Task: estimate the ωB97X-D3(BJ) result for gaseous YI2⁺ (singlet, cation of: yttrium diiodide).
Answer: Hirshfeld charge on the Y atom 1.07 e and Hirshfeld charge on each I atom -0.04 e

Task: estimate the ωB97X-D3(BJ) result for gaseous Y(OMe)2⁻ (singlet, anion of: dimethoxoyttrium).
Answer: Hirshfeld charge on the Y atom -0.15 e and Hirshfeld charge on each methoxo ligand -0.43 e

Q: What does ωB97X-D3(BJ) give for gaseous Y(MeCp) (name: (methylcyclopentadienyl)yttrium) (remark: a ground state's spin is unsure)?
A: The Hirshfeld charge on the Y atom is 0.13 e and the Hirshfeld charge on the methylcyclopentadienyl ligand is -0.13 e.

Q: What does ωB97X-D3(BJ) give for gaseous Y(SH) (name: (sulfanyl)yttrium)?
A: The Hirshfeld charge on the Y atom is 0.26 e and the Hirshfeld charge on the sulfanyl ligand is -0.26 e.

Task: estimate the ωB97X-D3(BJ) result for gaseous YH2(OH) (name: dihydrido(hydroxo)yttrium).
Answer: Hirshfeld charge on the Y atom 0.85 e, Hirshfeld charge on each lone H on the central Y -0.28 e and Hirshfeld charge on the hydroxo ligand -0.29 e

Q: What does ωB97X-D3(BJ) give for gaseous YCl2(NHMe)⁻ (doublet, anion of: dichloro(methylamido)yttrium)?
A: The Hirshfeld charge on the Y atom is 0.17 e, the Hirshfeld charge on each Cl atom is -0.41 e, the Hirshfeld charge on the methylamido ligand is -0.36 e, the Hirshfeld spin population on the Y atom is 0.93, the Hirshfeld spin population on each Cl atom is 0.02 and the Hirshfeld spin population on the methylamido ligand is 0.03.

Q: What does ωB97X-D3(BJ) give for gaseous YI3 (name: yttrium triiodide)?
A: The Hirshfeld charge on the Y atom is 0.65 e and the Hirshfeld charge on each I atom is -0.21 e.

Q: What does ωB97X-D3(BJ) give for gaseous YCl2(OMe) (name: dichloro(methoxo)yttrium)?
A: The Hirshfeld charge on the Y atom is 0.92 e, the Hirshfeld charge on each Cl atom is -0.33 e and the Hirshfeld charge on the methoxo ligand is -0.27 e.

Task: estimate the ωB97X-D3(BJ) result for gaseous YO(OH)⁺ (doublet, cation of: hydroxooxoyttrium).
Answer: Hirshfeld charge on the Y atom 1.44 e, Hirshfeld charge on the lone O on the central Y -0.26 e, Hirshfeld charge on the hydroxo ligand -0.18 e, Hirshfeld spin population on the Y atom 0.04, Hirshfeld spin population on the lone O on the central Y 0.94 and Hirshfeld spin population on the hydroxo ligand 0.02

Task: estimate the ωB97X-D3(BJ) result for gaseous YCl2(NCO)⁻ (doublet, anion of: dichloro(isocyanato)yttrium).
Answer: Hirshfeld charge on the Y atom 0.30 e, Hirshfeld charge on each Cl atom -0.39 e, Hirshfeld charge on the isocyanato ligand -0.51 e, Hirshfeld spin population on the Y atom 0.93, Hirshfeld spin population on each Cl atom 0.02 and Hirshfeld spin population on the isocyanato ligand 0.03

Q: What does ωB97X-D3(BJ) give for gaseous YI2 (name: yttrium diiodide)?
A: The Hirshfeld charge on the Y atom is 0.49 e, the Hirshfeld charge on each I atom is -0.24 e, the Hirshfeld spin population on the Y atom is 0.93 and the Hirshfeld spin population on each I atom is 0.03.

Task: estimate the ωB97X-D3(BJ) result for gaseous Y(OH)2 (name: dihydroxoyttrium).
Answer: Hirshfeld charge on the Y atom 0.61 e, Hirshfeld charge on each hydroxo ligand -0.31 e, Hirshfeld spin population on the Y atom 0.97 and Hirshfeld spin population on each hydroxo ligand 0.01

Task: estimate the ωB97X-D3(BJ) result for gaseous Y(OMe)3⁻ (doublet, anion of: trimethoxoyttrium).
Answer: Hirshfeld charge on the Y atom 0.26 e, Hirshfeld charge on each methoxo ligand -0.42 e, Hirshfeld spin population on the Y atom 0.93 and Hirshfeld spin population on each methoxo ligand 0.02

Task: estimate the ωB97X-D3(BJ) result for gaseous YH2(NH2)⁻ (doublet, anion of: amidodihydridoyttrium).
Answer: Hirshfeld charge on the Y atom -0.03 e, Hirshfeld charge on each lone H on the central Y -0.31 e, Hirshfeld charge on the amido ligand -0.35 e, Hirshfeld spin population on the Y atom 0.95, Hirshfeld spin population on each lone H on the central Y 0.01 and Hirshfeld spin population on the amido ligand 0.02

Q: What does ωB97X-D3(BJ) give for gaseous Y(MeCp)3⁺ (doublet, cation of: tris(methylcyclopentadienyl)yttrium)?
A: The Hirshfeld charge on the Y atom is 0.53 e, the least positive Hirshfeld charge on one methylcyclopentadienyl ligand is 0.04 e, the most positive Hirshfeld charge on one methylcyclopentadienyl ligand is 0.35 e, the Hirshfeld spin population on the Y atom is -0.02, the lowest Hirshfeld spin population on one methylcyclopentadienyl ligand is 0.15 and the highest Hirshfeld spin population on one methylcyclopentadienyl ligand is 0.68.

Task: estimate the ωB97X-D3(BJ) result for gaseous YHCl2⁻ (doublet, anion of: dichlorohydridoyttrium).
Answer: Hirshfeld charge on the Y atom 0.10 e, Hirshfeld charge on the H atom -0.29 e, Hirshfeld charge on each Cl atom -0.40 e, Hirshfeld spin population on the Y atom 0.95, Hirshfeld spin population on the H atom 0.02 and Hirshfeld spin population on each Cl atom 0.02

Task: estimate the ωB97X-D3(BJ) result for gaseous YCl3(NH3)⁺ (doublet, cation of: amminetrichloroyttrium).
Answer: Hirshfeld charge on the Y atom 0.88 e, least positive Hirshfeld charge on one Cl atom -0.22 e, most positive Hirshfeld charge on one Cl atom -0.01 e, Hirshfeld charge on the ammine ligand 0.36 e, Hirshfeld spin population on the Y atom 0.01 and lowest Hirshfeld spin population on one Cl atom 0.00

Q: What does ωB97X-D3(BJ) give for gaseous Y(EtCp)3⁺ (doublet, cation of: tris(ethylcyclopentadienyl)yttrium)?
A: The Hirshfeld charge on the Y atom is 0.49 e, the least positive Hirshfeld charge on one ethylcyclopentadienyl ligand is 0.07 e, the most positive Hirshfeld charge on one ethylcyclopentadienyl ligand is 0.35 e, the Hirshfeld spin population on the Y atom is -0.01, the lowest Hirshfeld spin population on one ethylcyclopentadienyl ligand is 0.14 and the highest Hirshfeld spin population on one ethylcyclopentadienyl ligand is 0.71.

Q: What does ωB97X-D3(BJ) give for gaseous Y(SH)3 (name: tris(sulfanyl)yttrium)?
A: The Hirshfeld charge on the Y atom is 0.76 e and the Hirshfeld charge on each sulfanyl ligand is -0.25 e.

Q: What does ωB97X-D3(BJ) give for gaseous YHEt2 (name: diethylhydridoyttrium)?
A: The Hirshfeld charge on the Y atom is 0.68 e, the Hirshfeld charge on the lone H on the central Y is -0.28 e and the Hirshfeld charge on each ethyl ligand is -0.20 e.

Task: estimate the ωB97X-D3(BJ) result for gaseous YS (name: yttrium monosulfide).
Answer: Hirshfeld charge on the Y atom 0.56 e, Hirshfeld charge on the S atom -0.56 e, Hirshfeld spin population on the Y atom 0.98 and Hirshfeld spin population on the S atom 0.02

Task: estimate the ωB97X-D3(BJ) result for gaseous Y(iPr-fmd)2⁻ (singlet, anion of: bis(N,N'-diisopropylformamidinato)yttrium) (remark: a ground state's spin is unsure; more diffuse functions might bind the anion more; the ion is at best metastable).
Answer: Hirshfeld charge on the Y atom -0.06 e and Hirshfeld charge on each N,N'-diisopropylformamidinato ligand -0.47 e

Q: What does ωB97X-D3(BJ) give for gaseous YCl3(SMe2) (name: trichloro(dimethyl sulfide)yttrium)?
A: The Hirshfeld charge on the Y atom is 0.61 e, the least positive Hirshfeld charge on one Cl atom is -0.32 e, the most positive Hirshfeld charge on one Cl atom is -0.31 e and the Hirshfeld charge on the dimethyl sulfide ligand is 0.33 e.

Q: What does ωB97X-D3(BJ) give for gaseous Y(vinyl)Cl2 (name: dichloro(vinyl)yttrium)?
A: The Hirshfeld charge on the Y atom is 0.81 e, the Hirshfeld charge on the vinyl ligand is -0.18 e and the Hirshfeld charge on each Cl atom is -0.32 e.

Task: estimate the ωB97X-D3(BJ) result for gaseous Y(EtCp)2⁺ (singlet, rearranged, cation of: bis(ethylcyclopentadienyl)yttrium).
Answer: Hirshfeld charge on the Y atom 0.61 e

Task: estimate the ωB97X-D3(BJ) result for gaseous YCl3(NH3)⁻ (doublet, anion of: amminetrichloroyttrium).
Answer: Hirshfeld charge on the Y atom 0.13 e, Hirshfeld charge on each Cl atom -0.41 e, Hirshfeld charge on the ammine ligand 0.10 e, Hirshfeld spin population on the Y atom 0.83, Hirshfeld spin population on each Cl atom 0.02 and Hirshfeld spin population on the ammine ligand 0.12

Q: What does ωB97X-D3(BJ) give for gaseous YH (name: yttrium monohydride)?
A: The Hirshfeld charge on the Y atom is 0.26 e and the Hirshfeld charge on the H atom is -0.26 e.